[HSE06] m-zirconium dioxide, carbon–gallium complex (CO–GaZr), lowest-energy configuration for each charge state (remark: not checked against measurements): relaxation volume in charge state +1 with the Fermi level at the valence band maximum = 1.1 Å³, relaxation volume (charge state +1, electron reservoir at the CBM) = 0.5 Å³, dΔE_f/dε for (001) in-plane biaxial strain (positive in tension), q = +1, εF = 0 at the VBM = -148 meV/%, dE^f/dε under [100] uniaxial tension, charge state +1, EF = EV = -101 meV/%
[r2SCAN] trigonal Nb2N (diniobium nitride) (P-31m), interstitial fluorine (F_i), F at its preferred site, with 4 Nb and 3 N in its coordination shell (remark: rough, from a coarse k-mesh): relaxation volume ΔV_rel = 8.3 Å³